crystal  symmetry  system  method  remark  result
Ga-Zn-O in the amorphous phase (Ga:Zn at. ratio 2:1)  -  O atom (bonded to 2 Ga and 1 Zn; 2.65 Å from the defect) at interstitial H (charge -1; as a hydroxyl; nearest metals Zn at 2.2 Å, Zn at 2.5 Å, Ga at 2.5 Å, Ga at 2.7 Å and Ga at 2.7 Å)  r2SCAN meta-GGA  such values missed their lab check; a learned potential made the glass; the structure isn't a minimum in HSE06; metals trap two of the electrons; includes a lasting rearrangement of the glass  electric quadrupole coupling constant C_Q of the O-17 nucleus 4.46 MHz; electric field gradient asymmetry parameter 0.70
amorphous oxide with a metal composition of In:Ga:Zn = 5:1:6  -  In atom (bonded to 6 O; 3.27 Å from the defect) at an O vacancy (charge 0; the missing O was bonded to 4 Zn; nearest metals Zn at 1.5 Å, Zn at 1.6 Å, Zn at 1.7 Å, Zn at 2.9 Å and Zn at 3.2 Å)  r2SCAN meta-GGA  not checked against measurements; a learned potential made the glass; with the core hole its sign may differ  initial-state contribution to the In 1s binding energy shift from the average over In atoms in the defect-free film 0.51 eV; In 1s binding energy shift without final-state effects, relative to the same atom in the absence of the defect 0.07 eV
OH-functionalized 4H-SiC(0001) with one group per top-layer Si atom  -  gain peak (mostly the antisymmetric deformation of CH3 bonded to N) in the infrared difference spectrum (after less before, reacting groups only, field normal to the surface, 20 cm-1 line width) of the step O-H* + Hf(NMe2)4 → O-Hf(NMe2)3* + HNMe2, 1.0 nm² cell  r2SCAN+rVV10  an idealized termination; the product may have lower forms  ν̃_harm 1511 cm⁻¹
amorphous oxide with a metal composition of In:Ga:Zn = 3:1:1  -  In atom (bonded to 5 O; 3.74 Å from the defect) at interstitial H (charge +1; as a hydroxyl; nearest metals In at 2.5 Å, Ga at 2.6 Å, Zn at 2.6 Å, In at 2.6 Å and In at 2.7 Å)  LAK on r2SCAN geometries  such values missed their lab check, which had only other elements; a learned potential made the glass  quadrupole coupling constant C_Q of ¹¹⁵In 328 MHz
monoclinic (P21/c) ZrO2 with Mg on 3.12% of the cation sites, compensating vacancies on 1.56% of the O sites and uncompensated vacancies on 1.56% of the O sites  -  stress-free, one quasi-random Zr31MgO62 cell  r2SCAN+rVV10  not checked against measurements  polycrystalline bulk modulus in the Hill approximation 170 GPa; Hill average of the shear modulus, μH 87 GPa
NiAl  Pm-3m, no. 221  Mn_Al–O_Ni pair with O off-center, CsCl type structure, 108-site supercell, 2.11 Å apart, on lattice sites 2.48 Å apart, sharing 3 host neighbours, O beside 3 Al and 1 Ni  r2SCAN meta-GGA  -  closest O-Al contact 1.91 angstrom; distance of the oxygen atom from its nominal lattice position 1.20 angstrom
amorphous In-Ga-Zn oxide (In:Ga:Zn = 3:2:1)  -  Zn atom (bonded to 4 O; to 5 O without the defect; 2.43 Å from the defect) at interstitial H (charge +1; as a hydroxyl; nearest metals Zn at 2.4 Å, Ga at 2.5 Å, Zn at 2.5 Å, In at 2.9 Å and In at 3.1 Å)  LAK on r2SCAN geometries  such values missed their lab check; a learned potential made the glass  ⁶⁷Zn C_Q 34.3 MHz
one excess Au atom in organosilicate low-k dielectric (SiCOH) with 1/4 of bridges as CH2  -  mean over cells' lowest sites  PBEsol on r2SCAN geometries  not checked against measurements; the glass is a bond-switching model; inside a band  transition level ε(3+/1+) measured from the VBM -0.49 eV
the reactant complex of the gas-phase oxidative addition Ru(cod)(CO)2 + CH3CH2I → Ru(C2H5)(cod)I(CO)2  -  singlet; cod: 1,5-cyclooctadiene  ωB97X-D3(BJ)  -  ΔS(298 K, 1 bar) relative to separated reactants -183.3 J/(mol K); net charge of the first reactant fragment from Hirshfeld population analysis -0.20 e
In-Ga-O in the amorphous phase (In:Ga at. ratio 1:5)  -  Ga atom (bonded to 4 O; 2.82 Å from the defect) at an O vacancy holding two H (charge +2; as one H on metal and a hydroxyl; the missing O was bonded to 3 Ga; nearest metals Ga at 1.9 Å, Ga at 2.2 Å, Ga at 2.3 Å, In at 3.5 Å and Ga at 3.7 Å)  LAK on r2SCAN geometries  such values missed their lab check; a learned potential made the glass  gallium-71 quadrupolar coupling C_Q 21.1 MHz
gaseous (CH2SiCl2)2  -  name: 1,1,3,3-tetrachloro-1,3-disilacyclobutane  binary-encounter-Bethe (BEB) theory on G0W0 levels//ωB97X-D3(BJ)  not checked against measurements  100 eV total electron ionisation (EI) cross-section 23.3 Å²; 200 eV total electron ionisation (EI) cross-section 17.9 Å²; 500 eV total electron ionisation (EI) cross-section 10.2 Å²; 1000 eV total electron ionisation (EI) cross-section 6.09 Å²
β-phase Si3N4(0001) at coverages of 6.0 NH2 nm⁻² and 6.0 NH nm⁻²  -  reaction N-SiH2(NHtBu)* + N → N-SiH(NHtBu)* + NH (hydrogen abstraction by a radical; following N-H* + SiH2(NHtBu)2 → N-SiH2(NHtBu)* + tBuNH2; the grafted Si is bonded to one NH of the surface), 1.50 nm² cell  rev-vdW-DF2//r2SCAN+rVV10  not checked against measurements  forward barrier from the adsorbed state 0.34 eV; ΔE‡ relative to separated reactants 0.13 eV; transition-state energy relative to the adsorbed products 0.17 eV; effective barrier with desorption included (largest climb from any state to a later one along the reaction path) 0.44 eV